DFT results

Task: estimate the r2SCAN meta-GGA result for an O atom (neighbours Ga at 1.86 Å (which has 5 O), Ga at 1.87 Å (3 O), Ga at 1.87 Å (4 O); 2.99 Å from the defect) at an O vacancy with one H 2.3 Å away (charge 0; as H on metal; the missing O was bonded to 3 Ga; the metals nearest to the vacant site are Ga at 1.8 Å, Ga at 2.0 Å, Ga at 2.2 Å, Ga at 3.1 Å and Zn at 3.4 Å) in amorphous ternary oxide containing gallium and zinc in a mole ratio of 5 to 1 (remark: a learned potential made the glass; this form is never the stable one in HSE06).
Answer: site-projected s spin magnetisation (PAW sphere) 0.006 electrons and atomic p spin population (PAW sphere) 0.035 electrons